crystal	space group	theory	volume-normalized absorption cross section of a small nanosphere in water (400–700 nm) [μm²/μm³]	volume-normalized absorption cross section of a small nanosphere in water (700–1350 nm) [μm²/μm³]
Sc2AgSe	Cmcm	r2SCAN meta-GGA	27	8.6
Ag2InSc4Zn	R-3m	r2SCAN meta-GGA	21	9.8
Ba3Mg4Zn4	Immm	r2SCAN meta-GGA	22	5.4
Ga4La2Rh5	Fmmm	r2SCAN meta-GGA	19	4.5
YMg2Rh2	P4/mbm	r2SCAN meta-GGA	13	6.2
RaSe2Te	Pm	r2SCAN+rVV10	15	5.7
AlB2Ni6	Immm	r2SCAN meta-GGA	20	4.7
CoIrTe4	P2/m	r2SCAN+rVV10	17	6.5
La4PSe2Sn	P2/m	r2SCAN+rVV10	14	8.1
Al12Ba2Cu7	P-6	r2SCAN meta-GGA	11	3.6
Hg3Tb	P6_3/mmc	r2SCAN meta-GGA	20	3.3
LaYNi2Si4	Amm2	r2SCAN meta-GGA	16	7.0
LaAgO3	R-3c	r2SCAN meta-GGA	33	16
Al2FeTi	F-43m	r2SCAN meta-GGA	12	3.1
GaHf6Zn5	Immm	r2SCAN meta-GGA	12	3.7
La6PdRh4	I-42m	r2SCAN meta-GGA	13	5.5
AgAu3Ca2Sn4	P-4m2	r2SCAN meta-GGA	19	6.8
Cu2NbPd5	I4/mmm	r2SCAN meta-GGA	10	2.6
Al3PtY2	P6_3/mmc	r2SCAN meta-GGA	16	7.5
BaGaLa	P4/nmm	r2SCAN meta-GGA	19	5.3
Sr3Te4Y	Cmmm	r2SCAN+rVV10	1.9	13
Ca5Ni4	C2/m	r2SCAN meta-GGA	21	6.9
Ca2NiRhZn	Imm2	r2SCAN meta-GGA	18	6.7
GeNiSr	Pnma	r2SCAN meta-GGA	26	8.1